Task: estimate the ωB97M-V/C-PCM//B3LYP-D4 result for the aqueous cleavage of the Si-Si bond of SiH2-SiH2 in the ring SiH2(SiH2)4 (a cluster model of amorphous silicon) by HF2⁻ (3 further explicit waters, etchant at 1 mol/L, an alternative to the lowest path found, associative path) (remark: this method missed its lab check; rough, as a constrained structure stands in for a saddle).
Answer: Gibbs energy barrier at 25 °C (largest rise from the reactants or any minimum reached first) 85.2 kJ/mol

Q: What does LAK + Boltzmann transport with a constant relaxation time give for Hg2Cd (space group I4/mmm) (geometry optimized at the r²SCAN level) (remark: the same calculation in r2SCAN missed its lab check on Hall coefficients for a constant mean free path; the lattice has imaginary phonons at 295 K in one or more functionals; the mean Hall coefficient's sign depends on the scattering that is assumed)?
A: The ordinary weak-field Hall coefficient at 295 K (negative if electron-like) (field along a) is -0.655 ×10⁻¹⁰ m³/C, the ordinary weak-field Hall coefficient at 295 K (negative if electron-like) (field along c) is 0.024 ×10⁻¹⁰ m³/C and the ordinary weak-field Hall coefficient at 295 K (negative if electron-like) (averaged over directions) is -0.428 ×10⁻¹⁰ m³/C.

Q: What does r2SCAN ΔSCF on r2SCAN+rVV10 geometries give for an F atom (bonded to W, and to Al of the surface; one of 3 alike) of intact adsorbed WF6 on bare AlN(10-10) (coverage 1.08 per nm²) (remark: its lab check passed, but had no case like this; partly dissociated, with a bond stretched by over 18%; at best metastable, as a reacted form is lower; less sure, as electrons probably drifted into a level that the hole pulls down)?
A: The core-level F 1s binding energy (from the vacuum level of the adsorbate-free surface, calibrated to one measured line) is 691.06 eV.

Task: estimate the ωB97M-V//ωB97X-D3(BJ) result for the gas-phase dissociative ionization e⁻ + GeCl3(OSiH3) → GeCl3 + SiH3O⁺ (rearranged) + 2 e⁻ (remark: not checked against measurements).
Answer: thermochemical threshold energy at 0 K 10.41 eV

Task: estimate the DFT (PBEsol) result for a 3-atom Rh cluster on bare Si0.5Ge0.5(100), with buckled dimers (p(2×2)) (putative ground state, reactive adsorption included) (remark: the same calculation in r2SCAN+rVV10 missed its lab check; an atom lies within the surface; may include a change of the surface itself; it reacts with the surface, and a lower structure may well be missing).
Answer: binding energy per atom against isolated adatoms (positive if bound) 0.62 eV

Q: What does DFT (r2SCAN) give for the single Shockley stacking fault (1SSF) (4,2) on the (0001) plane of SiC (space group P63mc) (polytype 6H, Zhdanov indices towards the silicon face, 3% out-of-plane tensile strain, constant-stress enthalpy rather than bare energy, supercell with a fault every 47 Å) (remark: not checked against measurements; a shift away from the gap comes only from the repetition)?
A: The theoretical band gap narrowing is 0.165 eV, the valence band edge relative to the perfect crystal's is -0.004 eV and the conduction band edge relative to the perfect crystal's is -0.169 eV.

Task: estimate the hybrid DFT (HSE06) result for Mg-substituted wurtzite ZnO (41.7% cation-site substitution) (no applied stress, one SQS realization with cell contents Zn28Mg20O48) (remark: the same calculation in r2SCAN+rVV10 missed its lab check).
Answer: optical permittivity perpendicular to c 3.25 and optical permittivity along c 3.30

Task: estimate the RPBE//r2SCAN+rVV10 result for the reaction PHC(CH3)3* → PC(CH3)3* + H* (decomposition of an adsorbed fragment; the group's H moves to a surface Si atom that is three or more bonds from its site, and its P atom bonds to a surface Si atom that is two bonds from its site) at the two atoms of one dimer (Si-PHC(CH3)3 and Si-H) on Si(001) 2×1 surface without co-adsorbates (lateral cell area of 2.36 nm²) (remark: not checked against measurements).
Answer: reaction energy -0.29 eV and reaction energy (to the product, at the best site found) -0.74 eV